First-principles data

DFT-r2SCAN predicts that RbH3P2O6 (space group P-1) has an electrons per atom (filled shells, Rb 4p) of 6.0, a band centre from the valence band top (filled shells, Rb 4p) of -8.41 eV, an electrons per atom (filled shells, H 1s) of 0.4, a band centre from the valence band top (filled shells, H 1s) of -7.74 eV, an electrons per atom (filled shells, P 3p) of 1.5 and a band centre from the valence band top (filled shells, P 3p) of -5.36 eV.

DFT-r2SCAN gives Co3RhPd (space group Cmcm) a states at the Fermi level per eV per atom of its element (Co 3d) of 0.80, a states at the Fermi level per eV per atom of its element (Rh 4d) of 0.43 and a states at the Fermi level per eV per atom of its element (Pd 4d) of 0.41.

r2SCAN+U predicts that K2CuP4O12 (space group Cc) has a field gradient Vzz (Cu) of -20.7 ×10²¹ V/m², a field gradient's asymmetry (Cu) of 0.18, a quadrupole coupling size (Cu) of 110 MHz and a highest NQR line (Cu) of 55.4 MHz.

DFT-r2SCAN gives Ag3Au3In intermetallic (space group P63/m) a shear modulus of 27.0 GPa, a Young's modulus of 75.2 GPa, a Poisson ratio of 0.39, a density of 13.6 g/cm³, a hydrostatic bulk modulus of 117 GPa and a universal anisotropy index of 0.36.

DFT-r2SCAN predicts that WPd12 intermetallic (space group Im-3) has an interband ε2 (0.5 eV) of 131, an interband ε2 (0.75 eV) of 63, an interband ε2 (1 eV) of 40, an interband ε2 (1.25 eV) of 31, an interband ε2 (1.5 eV) of 27 and an interband ε2 (2 eV) of 27.

r2SCAN+rVV10 gives Rb2NbI4Cl2 (space group C2/m) a net magnetic moment of 0.00 μB per atom.

DFT-r2SCAN gives V2MoIn (space group P4/mmm) a colour CIELAB (L*) of 80, a colour CIELAB (a*) of -1, a colour CIELAB (b*) of 0.00 and a colour CIELAB (C*) of 1.

r2SCAN+rVV10 gives C22H12N4 (space group P-1) an energy above hull of 319 meV/atom, a cohesive energy of 5.54 eV/atom and a density of 1.41 g/cm³.

DFT-r2SCAN gives YTi2Ir2 (space group I4/mmm) a formation energy of -0.90 eV per atom.

DFT-HSE06 gives Rb2KHgF6 (rubidium potassium mercury fluoride) (space group P-1) a theoretical least direct gap of 1.68 eV and a theoretical band gap with spin-orbit coupling of 1.65 eV.

DFT-r2SCAN predicts that Li4RuTcO6 (lithium ruthenium technetium oxide) (space group C2) has a mean spins with what they induce (Ru) of 1.1 μB and a mean spins with what they induce (Tc) of 2.09 μB.

r2SCAN+rVV10 gives CaLa5Se6 (calcium lanthanum selenide) (space group C2/m) a field gradient Vzz (Ca) of -0.02 ×10²¹ V/m².